Computed values

## V7Ru (space group #229), neutral ruthenium-on-vanadium antisite (Ru_V) (next to 2 Ru and 6 V), in the ruthenium-rich limit, using a cell of 32 atoms
PET-MAD-S 1.6 (machine-learned potential) results
E_f: -0.8 eV

## Mg2NiAg (space group #225), neutral nickel vacancy (VNi), 32-atom supercell, referenced to the pure elements
optB88-vdW results
remark: doubtful: it includes the strain energy of another functional's geometry
E_f: 0.4 eV

## Zn5SSe2Te2 (space group Cm), neutral Te interstitial, 30-atom cell, from the pure elements
r2SCAN+D4 results
E_f: 2.8 eV

## TaRhP (space group P31m), neutral C interstitial, 27-atom cell, from the pure elements
LDA results
remark: doubtful: it includes the strain energy of another functional's geometry
E_f: 1.5 eV

## Ag9Zn2Al (space group #123), neutral zinc-on-silver antisite (ZnAg) (site 2 of 4), 24-atom supercell, referenced to the pure elements
vdW-DF3-opt2 results
remark: doubtful: it includes the strain energy of another functional's geometry
E_f: 0.1 eV

## SrMg4Zn (space group #51), neutral zinc vacancy (VZn), 48-atom supercell, referenced to the pure elements
HSE06 results
remark: doubtful: it includes the strain energy of another functional's geometry
E_f: 0.7 eV

## Tl2SeI4 (space group I4/mmm), neutral O interstitial, 28-atom cell, from the pure elements
mBEEF results
remark: doubtful: it includes the strain energy of another functional's geometry
E_f: -0.9 eV

## NbNiSn (space group #216), neutral nickel vacancy (VNi), 24-atom supercell, referenced to the pure elements
r2SCAN results
E_f: 0.9 eV

## ZrNb2P (space group Cmcm), neutral Zr-on-Nb antisite, 24-atom cell, from the pure elements
r2SCAN results
E_f: 0.2 eV

## Ta3WSe8, neutral tantalum vacancy (VTa) (site 1 of 3) in a sheet, 36-atom supercell, referenced to the pure elements
HSE06 results
remark: doubtful: it includes the strain energy of another functional's geometry
E_f: 5.7 eV

## ScHf2Al9 (space group P4/mmm), neutral Hf-on-Al antisite (site 3 of 4), 24-atom cell, from the pure elements
PET-OMAD-S (machine-learned potential) results
E_f: 0.5 eV

## RbScGeCl6 (space group #149), neutral chlorine vacancy (VCl), 27-atom supercell, referenced to the pure elements
PET-OMat-S (machine-learned potential) results
E_f: 3.4 eV

## V2Pd9Bi (space group #123), neutral bismuth-on-palladium antisite (Bi_Pd) (site 4 of 4), 24-atom supercell, referenced to the pure elements
SevenNet-l3i5 (machine-learned potential) results
E_f: 0.8 eV

## In4GaAl3N8 (space group #8), neutral indium vacancy (VIn) (site 4 of 4), 32-atom supercell, referenced to the pure elements
r2SCAN+D4 results
E_f: 5.9 eV

## AgGaSe2O8 (space group #12), neutral silver-on-gallium antisite (AgGa), 48-atom supercell, referenced to the pure elements
r2SCAN results
E_f: 5.7 eV

## W2TiMoS8 (space group Pmm2), neutral S vacancy (next to 1 Mo and 2 W), 24-atom cell, from the pure elements
rev-vdW-DF2 results
remark: doubtful: it includes the strain energy of another functional's geometry
E_f: 3.6 eV

## Ag3Al5 (space group #10), neutral silver-on-aluminum antisite (AgAl) (next to 4 Ag and 8 Al), in the silver-rich limit, using a cell of 32 atoms
r2SCAN results
E_f: 0.0 eV

## Ba2In7Al (space group P-4m2), neutral In-on-Al antisite, 40-atom cell, from the pure elements
MS-PBEl results
remark: doubtful: it includes the strain energy of another functional's geometry
E_f: -0.4 eV

## HfTi3C2 (space group P63/mmc), neutral Hf-on-Ti antisite (3-fold site), 48-atom cell, from the pure elements
HSE06 results
remark: doubtful: it includes the strain energy of another functional's geometry
E_f: 0.2 eV

## Cd5ZnSTe5 (space group #156), neutral cadmium vacancy (VCd) (site 4 of 5), 36-atom supercell, referenced to the pure elements
r2SCAN+D4 results
remark: doubtful: it includes the strain energy of another functional's geometry
E_f: 3.3 eV

## ZnIn2SnO6 (space group #146), neutral zinc-on-indium antisite (ZnIn) (site 1 of 2), 40-atom supercell, referenced to the pure elements
r2SCAN results
E_f: 2.7 eV

## Al3PAsSb (space group #156), neutral phosphorus vacancy (VP) (site 2 of 2), 48-atom supercell, referenced to the pure elements
BEEF-vdW results
E_f: 3.9 eV

## LiB6C (space group #38), neutral boron vacancy (VB) (site 2 of 5), 64-atom supercell, referenced to the pure elements
MS-B86bl results
remark: doubtful: it includes the strain energy of another functional's geometry
E_f: 5.4 eV

## Ca3Ga2Ge2 (space group #71), neutral germanium vacancy (VGe), 35-atom supercell, referenced to the pure elements
PET-MAD-S 1.6 (machine-learned potential) results
E_f: 2.3 eV

## Hf6VC7 (space group #12), neutral carbon vacancy (Vac_C) (site 4 of 4), 42-atom supercell, referenced to the pure elements
r2SCAN results
E_f: -0.1 eV

## RbK3Ag2Sb2 (space group #6), neutral antimony-on-silver antisite (SbAg), 32-atom supercell, referenced to the pure elements
PBEsol results
remark: doubtful
E_f: 0.5 eV

## ScSeS (space group #2), neutral sulfur vacancy (VS), 36-atom supercell, referenced to the pure elements
r2SCAN results
E_f: 2.6 eV

## HfCo5 (space group F-43m), neutral Co vacancy (16-fold site), 24-atom cell, Co-rich
PBEsol results
E_f: 2.0 eV

## Ta15Ru (space group Pm-3m), neutral Ta vacancy (site 3 of 4), 32-atom cell, Ru-rich
r2SCAN+D3(BJ) results
E_f: 3.5 eV

## MgZrRhIn (space group #216), neutral magnesium-on-zirconium antisite (MgZr), 32-atom supercell, referenced to the pure elements
PET-OMat-S (machine-learned potential) results
E_f: 1.0 eV

## TiSnS3Se, neutral Se vacancy (next to 2 Sn and 1 Ti) in a sheet, 36-atom cell, from the pure elements
GAM results
remark: doubtful: it includes the strain energy of another functional's geometry
E_f: 0.3 eV

## Sn3GeSSe7 (space group #156), neutral tin vacancy (VSn) (site 1 of 3), 48-atom supercell, referenced to the pure elements
HSE06+D3(BJ) results
remark: doubtful: it includes the strain energy of another functional's geometry
E_f: 3.2 eV